DFT results

r2SCAN+rVV10 run on rhombohedral Ba2BrSb in R-3m, #166 finished: shear modulus μ = 14 GPa, Young's modulus E = 36 GPa
r2SCAN+rVV10 run on vacancy-ordered double perovskite cesium hexachlorostannate(IV) in Fm-3m, #225 finished: shear modulus μ = 9 GPa, Young's modulus E = 22 GPa
r2SCAN+rVV10 run on Cs2TiBr6 in Fm-3m finished: shear modulus μ = 8.3 GPa, Young's modulus E = 21.1 GPa
r2SCAN+rVV10 run on vacancy-ordered double perovskite rubidium hexabromotitanate(IV) finished: shear modulus μ = 9 GPa, Young's modulus E = 23 GPa
r2SCAN run on tetragonal Ag2Ge2Sr in I4/mmm, #139 finished: shear modulus μ = 36 GPa, Young's modulus E = 91 GPa
r2SCAN run on Rh3Bi2Se2 in C2/m finished: shear modulus μ = 27 GPa, Young's modulus E = 69 GPa
r2SCAN run on tetragonal BaCu2Ge2 in I4/mmm, #139 finished: shear modulus μ = 36 GPa, Young's modulus E = 91 GPa
r2SCAN+rVV10 run on rhombohedral Ba2ClP in R-3m, #166 finished: shear modulus μ = 18.5 GPa, Young's modulus E = 46.4 GPa